{"compound": "MgPt2Ga", "space_group": "P6_3/mmc, hexagonal", "system": "neutral Ga vacancy, 32-atom cell, from the pure elements", "method": "r²SCAN+SOC", "remark": "doubtful: it includes the strain energy of another functional's geometry", "E_form [eV]": 2.62}
{"compound": "Sc2IrPt", "space_group": "Cmmm", "system": "neutral H interstitial, 32-atom cell, from the pure elements", "method": "PET-OMAD-S (machine-learned potential)", "E_form [eV]": -0.23}
{"compound": "Ir3Ni5Si8", "space_group": "Cm, monoclinic", "system": "neutral Ni vacancy (next to 2 Ir, 2 Ni and 6 Si), 32-atom cell, from the pure elements", "method": "PET-OMat-S (machine-learned potential)", "E_form [eV]": 2.19}
{"compound": "In2Al2AsSb3", "space_group": "P-4m2", "system": "neutral Al vacancy, 32-atom cell, from the pure elements", "method": "GGA-PBEsol", "E_form [eV]": 2.46}
{"compound": "RuRh2Pt6", "space_group": "C2/m, monoclinic", "system": "neutral Pt vacancy (next to 6 Pt, 5 Rh and 1 Ru), 36-atom cell, from the pure elements", "method": "r²SCAN+D3(BJ)-ATM+SOC", "remark": "doubtful: it includes the strain energy of another functional's geometry", "E_form [eV]": 1.32}
{"compound": "La6RhSn2", "space_group": "P31m, trigonal", "system": "neutral La vacancy (12-fold site), 27-atom cell, from the pure elements", "method": "HSE", "remark": "doubtful: it includes the strain energy of another functional's geometry", "E_form [eV]": 1.01}
{"compound": "Pd5AuIn3", "space_group": "P6_3/mcm, hexagonal", "system": "neutral Au vacancy, 36-atom cell, from the pure elements", "method": "r²SCAN", "E_form [eV]": 0.77}
{"compound": "TaIrRhZn", "space_group": "I-4m2, tetragonal", "system": "neutral Ta vacancy, 32-atom cell, from the pure elements", "method": "r²SCAN", "E_form [eV]": 3.86}
{"compound": "MgZn3S2Se2", "space_group": "Pm, monoclinic", "system": "neutral antisite Mg on the Zn sublattice (site 3 of 3), 32-atom cell, from the pure elements", "method": "r²SCAN", "E_form [eV]": -1.29}
{"compound": "YPt2Ge", "space_group": "P63/mmc", "system": "neutral Pt vacancy, 32-atom cell, from the pure elements", "method": "HSE", "remark": "doubtful: it includes the strain energy of another functional's geometry", "E_form [eV]": 1.81}
{"compound": "Li3TaSSe3", "space_group": "R3m, rhombohedral", "system": "neutral S vacancy, 32-atom cell, from the pure elements", "method": "SevenNet-0+D3(BJ) (machine-learned potential)", "E_form [eV]": 3.63}
{"compound": "Y3Zn2Si4", "space_group": "C2/m", "system": "neutral Zn-on-Si antisite (next to 1 Si and 2 Zn), 27-atom cell, from the pure elements", "method": "vdW-DF", "remark": "doubtful: it includes the strain energy of another functional's geometry", "E_form [eV]": 0.52}
{"compound": "Ga3PSb2", "space_group": "R3", "system": "neutral O interstitial, 24-atom cell, from the pure elements", "method": "GGA-PBEsol", "E_form [eV]": -2.02}
{"compound": "Pt4Pd3", "space_group": "Immm, orthorhombic", "system": "neutral Pd vacancy (next to 2 Pd and 10 Pt), 35-atom cell, Pd-rich", "method": "SOGGA", "remark": "doubtful: it includes the strain energy of another functional's geometry", "E_form [eV]": 1.68}
{"compound": "ZrTi7C4", "space_group": "Pm, monoclinic", "system": "neutral Ti vacancy (site 3 of 5), 36-atom cell, from the pure elements", "method": "r²SCAN", "E_form [eV]": 4.44}
{"compound": "Cd3Zn2S2Te3", "space_group": "Cm, monoclinic", "system": "neutral H interstitial, 30-atom cell, from the pure elements", "method": "WC", "remark": "doubtful: it includes the strain energy of another functional's geometry", "E_form [eV]": 0.90}
{"compound": "In5GaSb6", "space_group": "P2, monoclinic", "system": "neutral Sb vacancy (next to 1 Ga and 3 In), 24-atom cell, from the pure elements", "method": "r²SCAN", "E_form [eV]": 2.52}
{"compound": "ZrIrIn5", "space_group": "P4/mmm, tetragonal", "system": "neutral antisite Zr on the In sublattice (12-fold site), 28-atom cell, from the pure elements", "method": "vdW-DF-C09", "remark": "doubtful: it includes the strain energy of another functional's geometry", "E_form [eV]": -0.42}
{"compound": "Be2Zn3S3Se2", "space_group": "R3m, rhombohedral", "system": "neutral Be vacancy (next to 3 S and 1 Se), 40-atom cell, from the pure elements", "method": "r²SCAN", "E_form [eV]": 4.04}
{"compound": "ScInAlN3", "space_group": "P2/m, monoclinic", "system": "neutral N vacancy (next to 1 Al, 3 In and 2 Sc), 48-atom cell, from the pure elements", "method": "MACE-MPA-0 (machine-learned potential)", "E_form [eV]": 1.48}
{"compound": "Co3CuAl2", "space_group": "P4mm, tetragonal", "system": "neutral Al vacancy (next to 4 Al, 9 Co and 1 Cu), 24-atom cell, from the pure elements", "method": "AM05", "remark": "doubtful: it includes the strain energy of another functional's geometry", "E_form [eV]": 3.40}
{"compound": "Mg3Ni2Ga", "space_group": "Fd-3m, cubic", "system": "neutral C interstitial, 24-atom cell, from the pure elements", "method": "optB88-vdW", "remark": "doubtful: it includes the strain energy of another functional's geometry", "E_form [eV]": 1.91}
{"compound": "Mg5Pd4In4", "space_group": "P-1, triclinic", "system": "neutral antisite Mg on the In sublattice, 26-atom cell, from the pure elements", "method": "MS-B86bl", "remark": "doubtful: it includes the strain energy of another functional's geometry", "E_form [eV]": -0.33}
{"compound": "TiW2", "space_group": "Fd-3m, cubic", "system": "neutral W vacancy, 24-atom cell, Ti-rich", "method": "r²SCAN", "E_form [eV]": 3.36}